{"formula": "CuLiSO4", "sg": "I-4, #82", "xc": "DFT-PBEsol", "C33 [GPa]": 80.58, "C44 [GPa]": 20.13, "Poisson's ratio from the Hill-averaged bulk and shear moduli": 0.379, "aggregate compressional wave velocity VP [km s⁻¹]": 4.769, "transverse acoustic velocity vT in polycrystalline form [km s⁻¹]": 2.102, "Debye characteristic temperature from elastic data [K]": 308.3}
{"formula": "Ti5FeZn4", "sg": "P4/mmm", "xc": "DFT (LDA)", "C33 [GPa]": 153.2, "C44 [GPa]": 50.47, "highest spin moment of any atom [μB]": 0.170, "Poisson's ratio from the Hill-averaged bulk and shear moduli": 0.385, "aggregate compressional wave velocity VP [km s⁻¹]": 5.471, "transverse acoustic velocity vT in polycrystalline form [km s⁻¹]": 2.369}
{"formula": "Tl2Se", "sg": "P-3m1", "xc": "DFT (r2SCAN)", "C33 [GPa]": 15.37, "C44 [GPa]": 14.51, "Poisson's ratio from the Hill-averaged bulk and shear moduli": 0.291, "aggregate compressional wave velocity VP [km s⁻¹]": 1.881, "transverse acoustic velocity vT in polycrystalline form [km s⁻¹]": 1.021, "Debye characteristic temperature from elastic data [K]": 105.5}
{"formula": "La3Ni2", "sg": "I4/mmm", "xc": "DFT-PBEsol", "C33 [GPa]": 47.99, "C44 [GPa]": 8.05, "Poisson's ratio from the Hill-averaged bulk and shear moduli": 0.380, "aggregate compressional wave velocity VP [km s⁻¹]": 2.798, "transverse acoustic velocity vT in polycrystalline form [km s⁻¹]": 1.230, "Debye characteristic temperature from elastic data [K]": 142.9}
{"formula": "Co2MgB2", "sg": "I4/mmm, #139", "xc": "DFT-PBEsol", "C33 [GPa]": 324.5, "C44 [GPa]": 113.5, "Poisson's ratio from the Hill-averaged bulk and shear moduli": 0.256, "aggregate compressional wave velocity VP [km s⁻¹]": 7.850, "transverse acoustic velocity vT in polycrystalline form [km s⁻¹]": 4.493, "Debye characteristic temperature from elastic data [K]": 700.4}
{"formula": "ZnMg4SeTe4", "sg": "I-4m2, #119", "case": "in the unit cell of Cd4ZnSeTe4", "xc": "DFT-PBEsol", "C33 [GPa]": 47.77, "C44 [GPa]": 18.82, "Poisson's ratio from the Hill-averaged bulk and shear moduli": 0.324, "aggregate compressional wave velocity VP [km s⁻¹]": 3.737, "transverse acoustic velocity vT in polycrystalline form [km s⁻¹]": 1.907, "Debye characteristic temperature from elastic data [K]": 201.0}
{"formula": "Cu3Zr5", "sg": "P4/mmm, #123", "xc": "DFT-PBEsol", "C33 [GPa]": 152.1, "C44 [GPa]": 62.80, "Poisson's ratio from the Hill-averaged bulk and shear moduli": 0.338, "aggregate compressional wave velocity VP [km s⁻¹]": 4.917, "transverse acoustic velocity vT in polycrystalline form [km s⁻¹]": 2.431, "Debye characteristic temperature from elastic data [K]": 308.7}
{"formula": "AuMn3V2", "sg": "P6_3/mmc, #194", "case": "in the unit cell of Nb2Mn3Au", "xc": "DFT (r2SCAN)", "C33 [GPa]": 230.2, "C44 [GPa]": 56.89, "Poisson's ratio from the Hill-averaged bulk and shear moduli": 0.319, "aggregate compressional wave velocity VP [km s⁻¹]": 5.046, "transverse acoustic velocity vT in polycrystalline form [km s⁻¹]": 2.604, "Debye characteristic temperature from elastic data [K]": 360.0}
{"formula": "Tl4WO5", "sg": "I4", "xc": "DFT-PBEsol", "C33 [GPa]": 86.07, "C44 [GPa]": 30.95, "Poisson's ratio from the Hill-averaged bulk and shear moduli": 0.294, "aggregate compressional wave velocity VP [km s⁻¹]": 2.780, "transverse acoustic velocity vT in polycrystalline form [km s⁻¹]": 1.501, "Debye characteristic temperature from elastic data [K]": 191.6}
{"formula": "Al5Ti4Rh", "sg": "P4/mmm, #123", "xc": "HISS", "C33 [GPa]": 195.2, "C44 [GPa]": 132.6, "Poisson's ratio from the Hill-averaged bulk and shear moduli": 0.223, "aggregate compressional wave velocity VP [km s⁻¹]": 7.512, "transverse acoustic velocity vT in polycrystalline form [km s⁻¹]": 4.485, "Debye characteristic temperature from elastic data [K]": 593.3}
{"formula": "Bi2Pb5OSe", "sg": "P4/mmm, #123", "xc": "SG4", "C33 [GPa]": 109.1, "C44 [GPa]": 7.00, "Poisson's ratio from the Hill-averaged bulk and shear moduli": 0.357, "aggregate compressional wave velocity VP [km s⁻¹]": 2.737, "transverse acoustic velocity vT in polycrystalline form [km s⁻¹]": 1.291, "Debye characteristic temperature from elastic data [K]": 140.9}
{"formula": "Pb4MgS3Se2", "sg": "I4/mmm, #139", "xc": "DFT-PBEsol", "C33 [GPa]": 122.3, "C44 [GPa]": 10.50, "Poisson's ratio from the Hill-averaged bulk and shear moduli": 0.294, "aggregate compressional wave velocity VP [km s⁻¹]": 3.442, "transverse acoustic velocity vT in polycrystalline form [km s⁻¹]": 1.859, "Debye characteristic temperature from elastic data [K]": 209.6}
{"formula": "InSrBa2O", "sg": "P4/mmm, #123", "xc": "DFT (LDA)", "C33 [GPa]": 79.35, "C44 [GPa]": 28.46, "Poisson's ratio from the Hill-averaged bulk and shear moduli": 0.263, "aggregate compressional wave velocity VP [km s⁻¹]": 3.724, "transverse acoustic velocity vT in polycrystalline form [km s⁻¹]": 2.112, "Debye characteristic temperature from elastic data [K]": 227.2}
{"formula": "NiPtSi", "sg": "P4/nmm, #129", "xc": "DFT (r2SCAN)", "C33 [GPa]": 404.2, "C44 [GPa]": 74.10, "Poisson's ratio from the Hill-averaged bulk and shear moduli": 0.349, "aggregate compressional wave velocity VP [km s⁻¹]": 5.206, "transverse acoustic velocity vT in polycrystalline form [km s⁻¹]": 2.505, "Debye characteristic temperature from elastic data [K]": 359.9}
{"formula": "Mg2InSbO6", "sg": "R3", "xc": "DFT-PBEsol", "C33 [GPa]": 250.3, "C44 [GPa]": 79.90, "Poisson's ratio from the Hill-averaged bulk and shear moduli": 0.282, "aggregate compressional wave velocity VP [km s⁻¹]": 6.894, "transverse acoustic velocity vT in polycrystalline form [km s⁻¹]": 3.800, "Debye characteristic temperature from elastic data [K]": 562.4}
{"formula": "SnCs2Br4I2", "sg": "I4/mmm, #139", "xc": "BEEF-vdW", "C33 [GPa]": 11.68, "C44 [GPa]": 6.31, "Poisson's ratio from the Hill-averaged bulk and shear moduli": 0.285, "aggregate compressional wave velocity VP [km s⁻¹]": 1.940, "transverse acoustic velocity vT in polycrystalline form [km s⁻¹]": 1.063, "Debye characteristic temperature from elastic data [K]": 99.98}
{"formula": "Ba2Ag4InGe3", "sg": "P-4m2", "xc": "DFT (r2SCAN)", "C33 [GPa]": 87.10, "C44 [GPa]": 32.49, "Poisson's ratio from the Hill-averaged bulk and shear moduli": 0.307, "aggregate compressional wave velocity VP [km s⁻¹]": 3.631, "transverse acoustic velocity vT in polycrystalline form [km s⁻¹]": 1.917, "Debye characteristic temperature from elastic data [K]": 221.3}
{"formula": "Al4FeSc2Si2", "sg": "I4/mmm, #139", "xc": "DFT-PBEsol", "C33 [GPa]": 211.2, "C44 [GPa]": 53.96, "Poisson's ratio from the Hill-averaged bulk and shear moduli": 0.253, "aggregate compressional wave velocity VP [km s⁻¹]": 7.355, "transverse acoustic velocity vT in polycrystalline form [km s⁻¹]": 4.229, "Debye characteristic temperature from elastic data [K]": 551.6}
{"formula": "GaY2Sc2N5", "sg": "R-3m, #166", "xc": "hybrid DFT (HSE06)", "C33 [GPa]": 405.2, "C44 [GPa]": 103.5, "Poisson's ratio from the Hill-averaged bulk and shear moduli": 0.283, "aggregate compressional wave velocity VP [km s⁻¹]": 7.687, "transverse acoustic velocity vT in polycrystalline form [km s⁻¹]": 4.227, "Debye characteristic temperature from elastic data [K]": 610.0}
{"formula": "Y3C2", "sg": "R-3m", "xc": "hybrid DFT (HSE06)", "C33 [GPa]": 82.09, "C44 [GPa]": 0.76, "Poisson's ratio from the Hill-averaged bulk and shear moduli": 0.351}
{"formula": "La2RhCuB2N2", "sg": "P-4m2", "xc": "HSE12", "C33 [GPa]": 228.3, "C44 [GPa]": 68.86, "Poisson's ratio from the Hill-averaged bulk and shear moduli": 0.311, "aggregate compressional wave velocity VP [km s⁻¹]": 5.671, "transverse acoustic velocity vT in polycrystalline form [km s⁻¹]": 2.969, "Debye characteristic temperature from elastic data [K]": 413.3}
{"formula": "NiRbO6I", "sg": "P312, #149", "case": "in the unit cell of KNiO6I", "xc": "DFT-PBEsol", "C33 [GPa]": 80.09, "C44 [GPa]": 25.20, "Poisson's ratio from the Hill-averaged bulk and shear moduli": 0.300, "aggregate compressional wave velocity VP [km s⁻¹]": 5.140, "transverse acoustic velocity vT in polycrystalline form [km s⁻¹]": 2.745, "Debye characteristic temperature from elastic data [K]": 375.4}
{"formula": "LiIrSe2", "sg": "P-3m1", "case": "at 4 GPa", "xc": "DFT (r2SCAN)", "C33 [GPa]": 91.12, "C44 [GPa]": 45.37, "Poisson's ratio from the Hill-averaged bulk and shear moduli": 0.264, "aggregate compressional wave velocity VP [km s⁻¹]": 4.213, "transverse acoustic velocity vT in polycrystalline form [km s⁻¹]": 2.384, "Debye characteristic temperature from elastic data [K]": 305.9}
{"formula": "ZnHgCd4Te6", "sg": "P3m1, #156", "xc": "DFT (r2SCAN)", "C33 [GPa]": 76.95, "C44 [GPa]": 12.47, "Poisson's ratio from the Hill-averaged bulk and shear moduli": 0.340, "aggregate compressional wave velocity VP [km s⁻¹]": 3.188, "transverse acoustic velocity vT in polycrystalline form [km s⁻¹]": 1.571, "Debye characteristic temperature from elastic data [K]": 162.2}